Task: estimate the DFT-PBEsol result for Re_C in diamond (carbon) (net charge: +1, number of unpaired electrons: 2) (remark: from a small supercell, whose images affect the defect strongly).
Answer: distance from Re to C (the 4 nearest C) 1.85 Å and stretching force constant between Re and C (the 4 nearest C) 36.0 eV/Å²

Q: What does RPBE//rev-vdW-DF2 give for SiH3SiHSiH3 adsorbed on Ni-terminated δ-Ni2Si(100) (axes b < a < c) precovered with 5.7 Cl per nm² (1.05 nm² cell) (remark: the same calculation in rev-vdW-DF2 missed its lab check on clean surfaces)?
A: The formation energy (against SiH4(g) and H2(g)) is -0.03 eV.

Task: estimate the HSE06-D3(BJ) on r2SCAN+rVV10 geometries result for a bilayer of PtSSe (S-Pt-Se from the bottom) midway between AbC AbC and AbC BcA stacking (stacking sequence read from the bottom up, capital letters denote anions) (remark: not checked against measurements).
Answer: electrostatic potential step (vacuum above minus below) 1421.3 mV

Task: estimate the r2SCAN on r2SCAN+rVV10 geometries result for a surface N atom (bonded to H and 2 Si, and to Hf of the adsorbate; 0.7 Å below the adsorbate-free surface's top heavy atom) beside intact adsorbed Hf(NMe2)4 on a-Si₃N₄ with 4.3 F/nm² and 4.3 NH/nm² (surface coverage 0.86 nm⁻²) (remark: one small patch, and a learned potential made the glass; the surface is metastable, as it has a lower form).
Answer: Bader charge of N (ground state) -1.96 e and Bader charge of N (with the core hole, counting its charge) -1.59 e

Task: estimate the RPBE on r2SCAN geometries result for vacancy-assisted Bi migration in zirconium(III) nitride (ZrN) (No. 225) (on the N sublattice, in a pair with one N vacancy) (remark: not checked against measurements; activation energies built on it missed their lab check).
Answer: migration barrier (in all three dimensions) 2.72 eV and top of the highest hop in which the guest moves (above the lowest guest-vacancy pair) 2.38 eV

Q: What does hybrid DFT (HSE06) give for the Hf_In-V_O associate in bixbyite diindium trioxide (indium site having 6 oxygen neighbours, mean distance 2.19 Å, excess of spin-up over spin-down worth 1 μB at charge +2 and 0 μB at charge +1) (remark: the pair isn't bound at some charges)?
A: The mass-weighted displacement ΔQ between the charge states (+2/+1) is 3.90 amu^½ Å and the largest displacement of an atom between the charge states (+2/+1) is 0.23 Å.

Task: estimate the optB86b-vdW on r2SCAN geometries result for Au_Si in titanium disilicide (TiSi₂) (No. 63) (most favorable crystallographically distinct site, rich conditions limited only by the pure elements or spontaneous vacancies, no other intermetallics or compounds included) (remark: not checked against measurements).
Answer: solution energy (Ti-rich, Au from bulk Au) -0.64 eV and solution energy (Si-rich, Au from bulk Au) 0.21 eV

Task: estimate the HSE06-D3(BJ)//r2SCAN+rVV10 result for the etch step (*Ge)3Ge(CH3) + H2O(g) → (*Ge)2Ge(CH3)(OH) + *GeH (H2O breaking the Ge-Ge back bond) on H-covered Ge(111) with one adatom bound to each topmost Ge (A_cell = 1.25 nm²) (remark: not checked against measurements).
Answer: adsorption energy before reaction (negative if bound) -0.12 eV and reaction energy (from the separated reactants to the product) 1.12 eV

Q: What does DFT (r2SCAN) give for a Ga atom (bonded to 4 O at 1.80 to 1.91 Å) (the higher in coupling of 2 such) in amorphous In-Ga-Zn oxide (In:Ga:Zn = 2:3:1) (defect-free, quenched sample 4) (remark: such values missed their lab check; a learned potential made the glass)?
A: The quadrupole coupling C_Q of ⁷¹Ga is -11.6 MHz and the field-gradient asymmetry η is 0.48.

Task: estimate the harmonic transition-state theory on RPBE//rev-vdW-DF2 result for the reaction Ni(Cp)* → Ni* + (Cp)* on Ni/Si-terminated NiSi(010) (axes b < a < c).
Answer: log10 of the forward rate constant in s⁻¹ (200 °C) 4.6, log10 of the forward rate constant in s⁻¹ (300 °C) 6.0, log10 of the forward rate constant in s⁻¹ (400 °C) 7.0 and log10 of the backward rate constant in s⁻¹ (300 °C, per site at unit coverages) 5.0

Task: estimate the TASK result for O interstitial near the amorphous Al₂O₃/amorphous In₃GaZn₂O₈ interface (interface 2, 7.3 Å into a-In₃GaZn₂O₈, bonds to 1 In + 1 O + 1 Zn (q = +2) and to 2 In + 2 Zn (q = -2)) (remark: one site in one model; the same calculation in HSE06 missed its lab check).
Answer: effective correlation energy U (charge 0) 0.71 eV and effective correlation energy U (charge -1) -0.19 eV

Task: estimate the binary-encounter-Bethe (BEB) theory on G0W0 levels//ωB97X-D3(BJ) result for gaseous GaH2Et (name: ethyldihydridogallium) (remark: this method missed its lab check).
Answer: peak total electron-impact ionization cross section 10.2 Å²

Q: What does DD-PBE0 on HSE06 geometries give for Re_Ga in indium gallium zinc oxide (InGaZnO₄) (No. 10) (Ga and Zn ordered in rows, charge +1, spin 3/2, about C1 symmetry, nucleus: Ga with 4 O at 1.88 to 1.92 Å, 3.18 Å from the atom with the most spin) (remark: the isotropic part lacks core polarization)?
A: The isotropic ⁶⁹Ga hyperfine coupling a is 49.7 MHz and the axial ⁶⁹Ga hyperfine coupling b (A∥ = a + 2b) is 1.67 MHz.

Q: What does DFT (LDA) give for charge-compensated Y-doped tetragonal Hf₀.₇₅Zr₀.₂₅O₂ (P42/nmc) with Y on 12.5% of cation sites and vacancies on 3.12% of O sites (zero stress, one Hf₂₁Zr₇Y₄O₆₂ special quasirandom structure (SQS)) (remark: not checked against measurements)?
A: The mean optical permittivity is 5.16.

Q: What does DD-r2SCAN give for the Mg_Si-V_Si associate in 4H-carborundum (ground-state configuration in each charge state) (remark: the spin is unsure; not checked against measurements)?
A: The relaxation volume (charge +1, Fermi level at the valence band top) is 9.1 Å³, the relaxation volume (charge +1, Fermi level at the conduction band bottom) is 9.6 Å³, the slope of the formation energy with tensile biaxial strain in the (001) plane (charge +1, Fermi level at the valence band top) is -202 meV/%, the slope of the formation energy with tensile strain under uniaxial stress along [100] (charge +1, Fermi level at the valence band top, minimum over orientations) is -140 meV/% and the slope of the formation energy with tensile strain under uniaxial stress along [100] (charge +1, Fermi level at the valence band top, maximum over orientations) is 24 meV/%.

Q: What does harmonic transition-state theory on rev-vdW-DF2 give for the reaction AlH(acac)* → AlH* + acac* on Pt(111) (acac: acetylacetonate) (remark: this method missed its lab check on barriers; DFT didn't follow the whole path)?
A: The log10 of the backward rate constant in s⁻¹ (300 °C, per site at unit coverages) is 12.1.

Q: What does DFT (r2SCAN) give for one impact of a neutral 5 eV F atom on silicon (100) (clean p(2×2) buckled-dimer starting surface, added fluorine coverage 13.5 nm⁻²) (perpendicular incidence, aimed 0.1 Å off the highest Si atom, path 1.30 Å from F (0.8 Å above the top) and 1.50 Å from F (0.6 Å above the top), substrate at 0 K, at maximum force on the projectile) (remark: not checked against measurements; one trajectory, not a mean)?
A: The potential energy (relative to the slab at rest and the projectile far away) is 0.50 eV.

Task: estimate the r2SCAN+rVV10 result for polar orthorhombic (Pca21) HfO₂ with Y on 6.25% of the cation sites and compensating vacancies on 1.56% of the O sites (-2% biaxially strained (001) film, disorder represented by a single Hf₃₀Y₂O₆₃ SQS, concerted polarization flip along the tetragonal pathway).
Answer: volume per cation site (at the transition state) 32.55 Å³ and theoretical band gap (at the transition state) 4.3 eV

Q: What does RPBE give for a periodically ordered alloy containing 1 La_Cu per 16 Cu lattice sites in copper (Cu) (No. 225) (Cu₁₅La, no net charge, symmetry Im-3m, stretched along [110], other stresses zero) (remark: so low a stress is rough, and there may be a later peak)?
A: The true tensile stress (at 1% tensile strain) is 0.50 GPa, the true tensile stress (at 2.5% tensile strain) is 1.05 GPa, the true tensile stress (at 3.8% tensile strain) is 1.28 GPa and the true tensile stress (at 4.4% tensile strain) is 1.41 GPa.

Task: estimate the binary-encounter-Bethe (BEB) theory on G0W0 levels//ωB97X-D3(BJ) result for gaseous SnHMe (name: hydrido(methyl)tin) (remark: not checked against measurements).
Answer: electron energy at the peak of the ionization cross section 56 eV

Task: estimate the RPBE on rescaled PBEsol geometries result for the solute Mn on the (111) surface of Ir (Fm-3m) (unreconstructed, with the B step (close-packed, with a triangular microfacet), on the vicinal (332) surface with terraces 12.5 Å wide, one Mn per 8.1 Å of step, with Mn in place of a step-edge Ir atom).
Answer: magnetic moment of Mn 3.7 μB

Q: What does HSE06 on r2SCAN geometries give for an O atom (bonded to 1 In and 3 Zn; 3.14 Å from the defect) at an O vacancy holding one H (charge +1; as H on metal; the missing O was bonded to 4 Zn; nearest metals Zn at 1.9 Å, Zn at 1.9 Å, Zn at 2.4 Å, Zn at 3.1 Å and Zn at 3.2 Å) in amorphous InZnO_x (In/Zn = 1/2) (remark: such values missed their lab check; a learned potential made the glass)?
A: The quadrupole coupling C_Q of ¹⁷O is 3.36 MHz.

Task: estimate the r2SCAN+rVV10 + transition-state theory with a kT/h prefactor result for a Si dangling bond (backed by three O) near the interface of SiO2 on Si(001) (3.1 Å into the amorphous SiO2 from interface 1, total charge 0, reaction: Si• + NH3 → Si-NH2 + H) (remark: one path at one site in one model; the bonds that change differ from those named; the products have a lower arrangement; not checked against measurements).
Answer: log10 of the zero-point-corrected reverse rate per second (at 125 °C) 10.1 and log10 of the zero-point-corrected reverse rate per second (at 400 °C) 11.5

Task: estimate the r2SCAN with half a core hole result for an O atom (neighbours Ga at 1.84 Å (which has 4 O), Ga at 1.91 Å (4 O), Ga at 2.01 Å (3 O); 2.95 Å from the defect) at an O vacancy (charge 0; the missing O was bonded to 3 Ga; nearest metals Ga at 1.4 Å, Ga at 1.5 Å, Ga at 2.3 Å, Ga at 3.3 Å and Ga at 3.3 Å) in amorphous Ga₂O₃ (remark: such values missed their lab check; a learned potential made the glass).
Answer: shift of the onset of the O K-edge absorption (relative to the same atom without the defect) 0.74 eV and shift of the centroid of the O K-edge absorption (relative to the same atom without the defect) 0.24 eV

Q: What does PBEsol at r2SCAN's lattice give for Be on Al's site next to Ge on Al's site in wurtzite AlN (P63mc) (charge +1, C1 symmetry)?
A: The mean distance from Be to 2 N neighbours (for the defect's Be) is 1.714 Å.

Q: What does optB86b-vdW on r2SCAN geometries give for vacancy-assisted Bi migration in Ti₂AlN (No. 194) (on the Al sublattice, in a pair with one Al vacancy) (remark: not checked against measurements; activation energies built on it missed their lab check)?
A: The migration barrier (within the (001) plane) is 0.76 eV and the top of the highest hop in which the guest moves (above the lowest guest-vacancy pair) is 0.48 eV.

Task: estimate the r2SCAN+rVV10 on rev-vdW-DF2 geometries result for an ordered monolayer of the phosphonic acid C4H11O3P (R-PO(OH)2 → RPO3H* + ½ H2, R = butyl) on clean Pd(111) single-crystal surface (areal density 4.36 nm⁻², 2-molecule supercell) (remark: this kind of calculation missed its lab check; r2SCAN+rVV10's magnetism here may be an artefact; such changes were mostly too negative).
Answer: change in work function on coating -1.10 eV

Task: estimate the r2SCAN+rVV10 result for the band of the O-H stretch of OH bonded to Si (2 modes per cell) at the reacting site after the step O-HfBr3* + H2O → O-HfBr2(OH)* + HBr (earlier: HfBr4 binds at O-H and loses Br as HBr) on OH-terminated α-cristobalite SiO₂(101) with 4.9 single Si-OH groups per nm² (1.6 nm² per periodic cell) (remark: such values missed their lab check in r2SCAN+rVV10; the product may have lower forms).
Answer: harmonic wavenumber (intensity-weighted mean) 3794 cm-1, anharmonic wavenumber (Morse estimate) 3606 cm-1 and harmonic wavenumber with D in place of H 2763 cm-1

Task: estimate the r2SCAN+rVV10 result for the band of the symmetric stretch of H bonded to B and Ru (the lower in wavenumber of 2 such; one mode per cell) at the reacting site after the step BH3 → BH2* + H* on bare Ru(0001) (1.0 nm² cell) (remark: such values missed their lab check in r2SCAN+rVV10; the product may have lower forms).
Answer: harmonic wavenumber 1837 cm-1 and harmonic wavenumber with D in place of H 1326 cm-1

Q: What does r2SCAN+rVV10 on rescaled r2SCAN geometries give for interstitial F in MoC (P-6m2) (most stable site, F taken from F2 gas) (remark: not checked against measurements)?
A: The solution energy (without zero-point energy) is 1.92 eV and the solution energy (with zero-point energy from r2SCAN) is 2.00 eV.

Task: estimate the DFT (r2SCAN) result for an O atom (neighbours Ga at 1.84 Å (which has 4 O), Zn at 2.01 Å (3 O), Zn at 2.07 Å (4 O), In at 2.23 Å (6 O); 2.29 Å from the defect) at an O vacancy (charge +2; the missing O was bonded to 1 Ga and 2 Zn; nearest metals Zn at 2.0 Å, Ga at 2.4 Å, Zn at 2.7 Å, Zn at 2.8 Å and Ga at 3.3 Å) in non-crystalline In–Ga–Zn oxide with [In]:[Ga]:[Zn] = 2:1:3 (remark: not checked against measurements; a learned potential made the glass; includes a lasting rearrangement of the glass; without the cell's charged background, about 0.2 eV higher per unit of positive charge; with the core hole its sign may differ).
Answer: initial-state O 1s binding-energy shift (relative to its element's mean in the defect-free film) 0.40 eV and initial-state O 1s binding-energy shift (relative to the same atom without the defect) 0.77 eV

Task: estimate the HSE06 on r2SCAN geometries result for an O atom (bonded to 3 In; 3.44 Å from the defect) at an O vacancy (charge 0; the missing O was bonded to 4 In; nearest metals In at 1.8 Å, In at 2.0 Å, In at 2.4 Å, In at 2.7 Å and In at 3.9 Å) in amorphous In-Ga-Zn oxide (In:Ga:Zn = 10:1:1) (remark: such values missed their lab check; a learned potential made the glass).
Answer: quadrupole coupling C_Q of ¹⁷O 4.12 MHz